Calculated properties

Task: estimate the HSE06@PBE result for ordered Ba0.5Sr0.5HfO3 (P4/mmm, no. 123).
Answer: calculated direct band gap 5.450 eV